| Formula | System | Method | Cation energy change on optimisation from the neutral molecule's geometry [eV] |
|---|---|---|---|
| gaseous AlCl2(OPh) | name: dichloro(phenoxo)aluminium | ωB97M-V//ωB97X-D3(BJ) | -0.36 |